Calculated properties

Compound & Symmetry & Case & Theory & Remark & Result \\
\hline
Pd5Ni & P4/mmm & (110)-oriented surface, 3.8 Å thick layer & BEEF-vdW & doubtful & electronic DOS in a window of about ±0.2 eV centered on the Fermi energy 1.757 states/eV per atom; spin polarisation of the electronic states near the Fermi level -41.14 % \\
Pd5Ag7 & C2/m & (100)-oriented surface, 12.9 Å thick layer & optPBE-vdW & - & computed VBM–CBM gap 0.00 eV \\
Y3O & P6322 & neutral interstitial N atom, in the yttrium-rich limit, using a cell of 24 atoms & MACE-MPA-0 (machine-learned potential) & - & E_f -3.28 eV \\
Ta4Mo2Zn3Ga & Amm2 & - & r2SCAN & doubtful: the cell and its end members may not have kept one structure & mixing enthalpy with respect to P4/mbm Ta2MoGa2 and P4/mbm Ta2MoZn2 -25.63 meV/atom \\
Zr2Co3Al & P63/mmc & (10-10)-oriented surface, 8.7 Å thick layer & EAM (force field) & - & γ_surf 2.16 J/m2 \\
CaZn & Pm-3m & (110) surface, 15.3 Å film & PBEsol & - & WF 3.14 eV \\
SbTeSe & P-1 & - & PBEsol & - & computed VBM–CBM gap 0.00 eV \\
Cu4Ni & I4/m & - & r2SCAN & - & atomic volume 11.2 Å^3/atom \\
Hf2TiS5Se & Cm & - & r2SCAN+D3(BJ) & - & formation energy from the elements -1.73 eV per atom \\
HfWSi & Pnma & - & SCAN+rVV10 & - & electronic DOS in a window of about ±0.4 eV centered on the Fermi energy 0.366 states/eV per atom \\
HfSiC2 & P63mc & Al substitutional on Si (site 1 of 2), 8.33% Al-doped & DD-r2SCANH & doubtful: differences from other cells or methods may come from unequal k-meshes, smearings or other settings & computed widest DOS gap near the Fermi level EF 1.039 eV \\
Zn2Al2InMnS8 & C2/m & - & PET-OMat-S (machine-learned potential) & - & atomic volume 19.2 Å^3/atom \\
AsNbO4 & P-1 & Si substitutional on As, on 1 of 6 sublattice sites & r2SCAN+rVV10 & - & total spin magnetic moment of the cell 1 μB; maximum site-projected spin moment 0.126 μB \\
ordered In0.25Al0.75P0.5Sb0.5 & P3m1 & - & SCAN+rVV10 & - & orientationally averaged effective hole mass (harmonic average) 0.256 m_e \\
Ba2Pd6GaAs & R-3m & - & r2SCAN & - & atomic volume 21.9 Å^3/atom \\
Sr2CuO2Br & R-3m & Te substitutional on Br, on 1 of 4 sublattice sites & PBEsol & - & substitution energy E_sub 2.98 eV \\
Ti2NbSn & Cmcm & (001)-oriented surface, 7.1 Å thick layer & MS-B86bl & doubtful: it includes the strain energy of another functional's geometry & γ_surf 1.87 J/m2 \\
RuNiCu9Al & P3m1 & neutral Cu-site vacancy (next to 3 Al, 10 Cu and 1 Ru), 36-site supercell, all Δμ = 0 relative to the elemental phases & MACE-MPA-0 (machine-learned potential) & - & E_f 0.73 eV \\
Pd5Ag2Au & Cmmm & - & HSE06 & - & K0 144 GPa \\
ordered Mg0.4Zn0.6S0.8Te0.2 & R3m & (11-20)-oriented surface, 7.9 Å thick layer & r2SCAN & - & computed VBM–CBM gap 2.70 eV \\
magnesium boron nitride & P63/mmc & Mn substitutional on Mg (3-fold site), on 1 of 24 sublattice sites & TASK & - & total spin magnetic moment of the cell 4.972 μB; maximum site-projected spin moment 4.408 μB \\
BaAl2S2Se2 & Cccm & - & r2SCAN & - & K0 34 GPa \\
MgCo2BiO6 & R3 & neutral Co vacancy (site 1 of 2), 40-atom cell & PBEsol+DMFT & - & largest long-lived d-shell local moment in the paramagnetic state 0.389 μB; max. instantaneous d moment 1.285 μB \\
Ag8CuIn5 & P3m1 & - & HISS & - & electronic DOS in a window of about ±0.4 eV centered on the Fermi energy 0.239 states/eV per atom \\